{"compound": "BSi2P", "space_group": "I-42d", "method": "DFT (PBEsol)", "C44 [GPa]": 115.9, "ν (Hill average)": 0.191, "empirical-model Hv [GPa]": 14.55, "longitudinal sound velocity v_l (polycrystalline) [km/s]": 9.678, "aggregate shear-wave velocity V_S [km/s]": 5.984, "elastic-constant Debye temperature T_D [K]": 794.8}
{"compound": "CaHfIr", "space_group": "P4/nmm", "method": "PET-OMat-S (machine-learned potential)", "C44 [GPa]": 15.62, "ν (Hill average)": 0.356, "longitudinal sound velocity v_l (polycrystalline) [km/s]": 3.237, "aggregate shear-wave velocity V_S [km/s]": 1.529, "elastic-constant Debye temperature T_D [K]": 176.0}
{"compound": "In4BiSb3S8", "space_group": "R-3m", "method": "MACE-MPA-0 (machine-learned potential)", "C44 [GPa]": 4.38, "ω_max(Γ) of the simulation cell [cm⁻¹]": 301.8, "ν (Hill average)": 0.386}
{"compound": "MgZn2Al2", "space_group": "I4/mmm", "method": "PET-MAD-S 1.6 (machine-learned potential)", "C44 [GPa]": 29.72, "ν (Hill average)": 0.335}
{"compound": "Mo2CrRuN4", "space_group": "P-3m1", "method": "MACE-MPA-0 (machine-learned potential)", "remark": "doubtful: the cell is unstable against strain in DFT", "C44 [GPa]": 123.6, "ν (Hill average)": 0.312, "longitudinal sound velocity v_l (polycrystalline) [km/s]": 7.765, "aggregate shear-wave velocity V_S [km/s]": 4.059, "elastic-constant Debye temperature T_D [K]": 637.3}
{"compound": "Ba2Y2Ge2O", "space_group": "I4/mmm", "method": "SevenNet-0 (machine-learned potential)", "C44 [GPa]": 12.84, "ν (Hill average)": 0.320, "longitudinal sound velocity v_l (polycrystalline) [km/s]": 3.681, "aggregate shear-wave velocity V_S [km/s]": 1.892, "elastic-constant Debye temperature T_D [K]": 207.9}
{"compound": "Mg4IrNiIn2", "space_group": "P-6m2", "method": "SevenNet-0 (machine-learned potential)", "C44 [GPa]": 29.05, "ν (Hill average)": 0.363}
{"compound": "MnIrCoGe", "space_group": "F-43m", "method": "DFT (PBEsol)", "C44 [GPa]": 110.6, "maximum site-projected spin moment [μB]": 3.292, "ν (Hill average)": 0.356}
{"compound": "Nb2RhAl3", "space_group": "P63/mmc", "method": "DFT (PBEsol)", "C44 [GPa]": 104.0, "ν (Hill average)": 0.259, "longitudinal sound velocity v_l (polycrystalline) [km/s]": 6.772, "aggregate shear-wave velocity V_S [km/s]": 3.865, "elastic-constant Debye temperature T_D [K]": 516.1}
{"compound": "FePt2Ni", "space_group": "C2/m", "method": "MACE-MPA-0 (machine-learned potential)", "C44 [GPa]": 113.9, "ν (Hill average)": 0.316, "longitudinal sound velocity v_l (polycrystalline) [km/s]": 4.721, "aggregate shear-wave velocity V_S [km/s]": 2.449, "elastic-constant Debye temperature T_D [K]": 340.3}
{"compound": "LaCoZn", "space_group": "P-62m", "method": "SevenNet-l3i5 (machine-learned potential)", "C44 [GPa]": 26.45, "ν (Hill average)": 0.374, "longitudinal sound velocity v_l (polycrystalline) [km/s]": 3.660, "aggregate shear-wave velocity V_S [km/s]": 1.642, "elastic-constant Debye temperature T_D [K]": 204.6}
{"compound": "TiCrP", "space_group": "P-62m", "method": "PET-OMat-S (machine-learned potential)", "C44 [GPa]": 145.3, "ν (Hill average)": 0.215, "longitudinal sound velocity v_l (polycrystalline) [km/s]": 8.150, "aggregate shear-wave velocity V_S [km/s]": 4.909, "elastic-constant Debye temperature T_D [K]": 691.6}
{"compound": "Hf5TiNbN7", "space_group": "R3m", "method": "PET-MAD-S 1.6 (machine-learned potential)", "C44 [GPa]": 176.8, "ν (Hill average)": 0.269}
{"compound": "NiAg6Zn", "space_group": "P4/mmm", "method": "MACE-MPA-0 (machine-learned potential)", "C44 [GPa]": 46.99, "ω_max(Γ) of the simulation cell [cm⁻¹]": 163.0, "ν (Hill average)": 0.347, "longitudinal sound velocity v_l (polycrystalline) [km/s]": 3.635, "aggregate shear-wave velocity V_S [km/s]": 1.760, "elastic-constant Debye temperature T_D [K]": 230.5}
{"compound": "TiPt2Cu", "space_group": "I4/mmm", "method": "EAM (force field)", "C44 [GPa]": 86.46, "ν (Hill average)": 0.370}
{"compound": "SrCaCu2As2", "space_group": "P-3m1", "method": "SevenNet-0 (machine-learned potential)", "C44 [GPa]": 19.68, "ν (Hill average)": 0.320, "longitudinal sound velocity v_l (polycrystalline) [km/s]": 4.175, "aggregate shear-wave velocity V_S [km/s]": 2.146, "elastic-constant Debye temperature T_D [K]": 257.6}
{"compound": "MnCo4Te6", "space_group": "R-3", "method": "r2SCAN meta-GGA", "remark": "not the ground state; doubtful", "C44 [GPa]": 36.92, "ω_max(Γ) of the simulation cell [cm⁻¹]": 225.3, "ν (Hill average)": 0.312, "longitudinal sound velocity v_l (polycrystalline) [km/s]": 3.913, "aggregate shear-wave velocity V_S [km/s]": 2.046, "elastic-constant Debye temperature T_D [K]": 248.4}
{"compound": "Pt3Al2", "space_group": "P63/mmc", "method": "PET-OMat-S (machine-learned potential)", "C44 [GPa]": 40.42, "ν (Hill average)": 0.305, "longitudinal sound velocity v_l (polycrystalline) [km/s]": 4.406, "aggregate shear-wave velocity V_S [km/s]": 2.332, "elastic-constant Debye temperature T_D [K]": 302.2}
{"compound": "Co4Pd8Ni3Pt", "space_group": "R3m", "method": "EAM (force field)", "C44 [GPa]": 50.99, "ω_max(Γ) of the simulation cell [cm⁻¹]": 270.6, "ν (Hill average)": 0.354, "longitudinal sound velocity v_l (polycrystalline) [km/s]": 4.759, "aggregate shear-wave velocity V_S [km/s]": 2.262, "elastic-constant Debye temperature T_D [K]": 320.0}
{"compound": "Ca3MnGa3Ge2", "space_group": "P-62m", "method": "MACE-MPA-0 (machine-learned potential)", "C44 [GPa]": 40.02, "ν (Hill average)": 0.249, "longitudinal sound velocity v_l (polycrystalline) [km/s]": 4.291, "aggregate shear-wave velocity V_S [km/s]": 2.482, "elastic-constant Debye temperature T_D [K]": 295.9}
{"compound": "MgLaAgSi2", "space_group": "I-4m2", "method": "PET-OMAD-S (machine-learned potential)", "C44 [GPa]": 44.75, "ν (Hill average)": 0.273, "longitudinal sound velocity v_l (polycrystalline) [km/s]": 4.978, "aggregate shear-wave velocity V_S [km/s]": 2.783, "elastic-constant Debye temperature T_D [K]": 341.1}
{"compound": "RbVN2", "space_group": "Fd-3m", "method": "AM05", "C44 [GPa]": 52.39, "ν (Hill average)": 0.343}
{"compound": "Co2NiAg", "space_group": "P4mm", "method": "EAM (force field)", "C44 [GPa]": 71.42, "ν (Hill average)": 0.349, "longitudinal sound velocity v_l (polycrystalline) [km/s]": 4.659, "aggregate shear-wave velocity V_S [km/s]": 2.245, "elastic-constant Debye temperature T_D [K]": 320.8}
{"compound": "Ba2SnTe3", "space_group": "P-3m1", "method": "MACE-MPA-0 (machine-learned potential)", "C44 [GPa]": 26.48, "ν (Hill average)": 0.253, "longitudinal sound velocity v_l (polycrystalline) [km/s]": 3.236, "aggregate shear-wave velocity V_S [km/s]": 1.861, "elastic-constant Debye temperature T_D [K]": 179.2}